A surface Y atom (bonded to 5 O; 1.6 Å below the adsorbate-free surface's top heavy atom; one of 2 alike) beside the adsorbed product of the step O-H* + AlMe3 → O-AlMe2* + CH4 on hydroxylated bixbyite Y2O3(111), with 3.1 bridging OH per nm² (coverage 0.52 per nm²) was studied in HSE06 ΔSCF on r2SCAN+rVV10 geometries (remark: its lab check passed, but had no case like this; the product may have lower forms; less sure for a transition metal in a compound), where its ΔEB(Y 3d5/2) relative to the substrate line equals 0.25 eV.